Si dangling bond back-bonded to three Si atoms near the SiO₂/Si(001) interface (model 3), 0.8 Å into the Si from interface 2, total charge 0, reaction: Si• + HF → Si-F + H by HISS (remark: one path at one site in one model; the released atom ends up bonded, not free; the products have a lower arrangement; not checked against measurements) => final-state energy relative to the isolated neutral dangling bond and gas-phase HF -0.29 eV
trivalent germanium center back-bonded to three silicon atoms near the SiO₂/Si₀.₇₅Ge₀.₂₅(001) interface (relaxed Si₀.₇₅Ge₀.₂₅), 0.5 Å into the Si0.75Ge0.25 from interface 2, total charge 0, reaction: Ge• + HF → Ge-F + H by r2SCAN+rVV10 (remark: one path at one site in one model; the released atom ends up bonded, not free; the products have a lower arrangement; not checked against measurements) => final-state energy relative to the isolated neutral dangling bond and gas-phase HF -0.32 eV
Si dangling bond back-bonded to three C atoms near the SiO₂/4H-SiC(1-100) interface, 0.2 Å into the 4H-SiC from interface 1, total charge 0, reaction: Si• + HF → Si-F + H by HISS (remark: one path at one site in one model; the released atom ends up bonded, not free; the products have a lower arrangement; not checked against measurements) => final-state energy relative to the isolated neutral dangling bond and gas-phase HF -0.18 eV